Calculated properties

At the r2SCAN meta-GGA level, oxygen in an interstitial position (O(i)) in cubic CoSi2 (space group Fm-3m) (most stable site, O next to 2 Si, host Co displaced off the lattice sites) shows a ħω_min of the three O normal modes (frozen host) of 29 meV, an O LVM energy (middle of 3 modes, fixed host) of 57 meV and a vibrational quantum hν of O in a rigid host (stiffest of three modes) of 67 meV.